When the surface step Ru(acac)3* → Ru(CH3C(O)CHC(CH2)O)(acac)2* + H* on a slab of Ru(0001) carrying 3.1 preadsorbed C2H5 per nm² (1.59 nm² cell, acac: acetylacetonate) is calculated with RPBE//rev-vdW-DF2, the ΔEa,app (covered − clean), with gas-phase reference states is 1.31 eV.
When MoCl5* → MoCl4* + Cl* on Mo(321) precovered with 10.8 NH/nm² (in-plane cell area 1.11 nm²) is calculated with r²SCAN+rVV10//rev-vdW-DF2 (remark: the same calculation in rev-vdW-DF2 missed its lab check on clean surfaces' barriers; the saddle has no imaginary mode on a rigid slab; the layer rearranges into a higher form than its reference, and a lower one may exist; the clean surface's value is doubtful), the ΔEa,app (covered − clean), with gas-phase reference states is 3.54 eV.
When the reaction (CH3)3CNH2* → CH3C(CH2)(CH3)NH2* + H* on Rh(111) precovered with 1.3 hfac per nm² (1.57 nm² cell, hfac: hexafluoroacetylacetonate) is calculated with optB88-vdW//rev-vdW-DF2 (remark: the same calculation in rev-vdW-DF2 missed its lab check on clean surfaces' barriers; the clean surface's cell may differ in width), the ΔEa,app (covered − clean), with gas-phase reference states is -0.49 eV.